DFT results

interstitial H in amorphous Sn-Zn oxide (Sn:Zn = 1:1), 155-atom sample no. 2, Fermi level at the conduction band minimum, against ½H2; HSE06 (relaxed in HSE06) (remark: a learned potential made the glass; not checked against measurements; corrected for the glass's own relaxation); minimum formation energy across sites in the -1 charge state, excluding non-hydride configurations at -1: 0.54 eV
homogeneous gas-phase protolytic reaction between BBr(OH)2 and H2O producing B(OH)3 and HBr; ωB97X-D3(BJ); entropy of activation at 298 K and 1 bar (singlet pathway, from separated reactants): -144.1 J/(mol K); ZPVE term in the enthalpy barrier for the singlet channel with respect to infinitely separated reactants: 5.2 kJ mol⁻¹
NW (space group #221), Rh impurity, rich limits set by the pure elements or spontaneous vacancies, ignoring other compounds; optB86b-vdW on r2SCAN geometries (remark: not checked against measurements); activation energy for interstitial diffusion at equilibrium under W-rich conditions, referenced to the most stable site: 4.96 eV; activation energy for interstitial diffusion at equilibrium under N-rich conditions, referenced to the most stable site: 6.05 eV
NTa (space group #189), Si_{N}; RPBE on r2SCAN geometries (remark: not checked against measurements; may not be converged with the cell's size); Si impurity formation energy, referenced to bulk Si and N2: 5.57 eV
excess La atom in non-crystalline W4N, relaxed from the largest voids, mean over sites; PBEsol on r2SCAN geometries (remark: the same calculation in r2SCAN missed its lab check; a learned potential made the glass; other atoms move most in some hops; single hops understate the barrier to diffusion); minimum single-hop barrier: 3.08 eV; solution energy at the saddle point of the lowest-barrier hop, relative to bulk La: 5.56 eV
bare Ni(111), ordered monolayer of the amine C10H6F17N (R-NH2 → RNH2*, R = 1H,1H,2H,2H-perfluorodecyl), 2.4 molecules per nm², 1 per cell; rev-vdW-DF2 (remark: this kind of calculation missed its lab check; such changes were mostly too negative); ΔΦ: -1.15 eV
InGaZnO4 (space group P2/m), Li on Zn's site next to Mg on Zn's site, Ga and Zn ordered in rows, charge 0, spin 1/2, about C1 symmetry, nucleus: O with 1 Ga at 1.91 Å, 1 Li at 2.03 Å and 1 Zn at 2.03 Å, with the most spin; PBEsol on HSE06 geometries; isotropic ¹⁷O HFCC: -22.9 MHz; axial component of the ¹⁷O hyperfine tensor, (A∥ − A_iso)/2: -80.7 MHz; oxygen-17 quadrupole coupling constant (QCC): -7.17 MHz; Voronoi spin population of the atom: 0.542 electrons
fluorinated monoclinic HfO2(-111) surface at a F coverage of 18.3 nm⁻², reaction Hf* + 4 F* + CH3COOH(g) → Hf vacancy + HfF3(CH3COO)(g) + HF(g) at a top Hf atom (originally bonded to 6 F; already out on the surface, 6.3 Å from its lattice site), in a rebuilt form of the surface, 1.31 nm² cell; HSE06-D3(BJ)//r2SCAN+rVV10 (remark: r2SCAN+rVV10 missed its lab check on which materials etch; the surface has many rebuilt forms, and lower ones may exist; the surface is metastable, as it has a lower form); overall energy of reaction per atom etched: 2.53 eV